DFT results

PtCoOSe (11-20) (R3m, No. 160), film 7.7 angstroms in thickness | DFT-PBE (remark: doubtful: it includes the strain energy of another functional's geometry) | surface formation energy 0.43 J/m^2
In3AlGaN2Sb3 (Cm), (010) surface, 8.0 Å film | DFT-r2SCAN (remark: doubtful: it includes the strain energy of another functional's geometry) | surface formation energy 0.25 J/m^2
rutile VO2 (100) (P4_2/mnm, No. 136), film 11.5 angstroms in thickness | PET-OMat-S (machine-learned potential) | surface formation energy 1.03 J/m^2
TaWO4 (100) (Cmmm, No. 65), film 3.5 angstroms in thickness | DFT-PBEsol | surface formation energy 1.37 J/m^2
wolframite-type NiWO4 (001), film 9.8 angstroms in thickness | DFT-PBEsol (remark: not the ground state) | surface formation energy 1.32 J/m^2
TaWN2 (P3m1), (11-20) surface, 6.1 Å film | DFT-PBE | surface formation energy 1.15 J/m^2
SnO2 (P3121), (0001) surface, 10.4 Å film | DFT-PBE | surface formation energy 0.64 J/m^2
NaSbO2 (001) (C2/c, No. 15), film 8.7 angstroms in thickness | TPSS (remark: doubtful: it includes the strain energy of another functional's geometry) | surface formation energy 0.38 J/m^2
Al3NAs2 (100) (I-4m2, No. 119), film 3.8 angstroms in thickness | revTPSS (remark: doubtful: it includes the strain energy of another functional's geometry) | surface formation energy 0.64 J/m^2
Ti4CN (100) (I-4m2, No. 119), film 8.3 angstroms in thickness | RPBE (remark: doubtful: it includes the strain energy of another functional's geometry) | surface formation energy 1.59 J/m^2
VMoN2 (10-10) (P-3m1, No. 164), film 7.2 angstroms in thickness | PET-MAD-S 1.6 (machine-learned potential) | surface formation energy 2.28 J/m^2
orthorhombic RhGe (001), film 6.5 angstroms in thickness | DFT-r2SCAN (remark: doubtful: it includes the strain energy of another functional's geometry) | surface formation energy 1.68 J/m^2
fcc In (001), film 16.8 angstroms in thickness | PET-OMat-S (machine-learned potential) | surface formation energy 0.30 J/m^2 [experiment: In (I4/mmm): mean surface energy = 0.6 J/m²]
hcp Au (P63/mmc), (0001) surface, 17.0 Å film | DFT-PBE (remark: doubtful: it includes the strain energy of another functional's geometry) | surface formation energy 0.65 J/m^2 [experiment: Au (Fm-3m): mean surface energy = 1.41 J/m² (at melting point, in vacuum, zero creep)]
Sb2Te3 (010) (Immm, No. 71), film 6.2 angstroms in thickness | DFT (LDA) (remark: doubtful: it includes the strain energy of another functional's geometry) | surface formation energy 0.38 J/m^2
HgZnSe2 (R3m), (11-20) surface, 8.3 Å film | PET-MAD-S 1.6 (machine-learned potential) | surface formation energy 0.26 J/m^2